First-principles data

- ZnTeO4 (P2/c): r²SCAN elastic constant (C11) 223 GPa, elastic constant (C12) 107 GPa, elastic constant (C13) 116 GPa, elastic constant (C22) 218 GPa, elastic constant (C23) 106 GPa, elastic constant (C33) 307 GPa
- Ir6LaSn4 (P-6m2): r²SCAN elastic constant (C11) 271 GPa, elastic constant (C12) 162 GPa, elastic constant (C13) 142 GPa, elastic constant (C33) 264 GPa, elastic constant (C44) 62.3 GPa